Calculated properties

According to GGA-PBEsol, Ba2CaSe3 [P-3m1, No. 164] has an elastic constant C13 of 31.93 GPa, an elastic constant C33 of 69.79 GPa, an elastic constant C44 of 34.02 GPa, a Poisson's ratio (Hill average) of 0.261, a longitudinal speed of sound in a polycrystal of 3.988 km/s and a transverse speed of sound in a polycrystal of 2.269 km/s.